DFT results

Crystal & System & Functional & Nonlocal dispersion contribution to the adsorption energy [eV] \\
\hline
Cl₂ adsorbed on the clean Cu(100) surface & coverage 0.99 per nm², reacted: split into 2 × Cl (on Cu), 1 Cl-Cl bond opened & r²SCAN+rVV10 & -0.31 \\
InMe3 adsorbed on bare rutile GeO2(110) & coverage 0.93 per nm², reacted: split into InC2H6 (on O) and CH3 (on Ge), 1 In-C bond opened & r²SCAN+rVV10 & -0.49 \\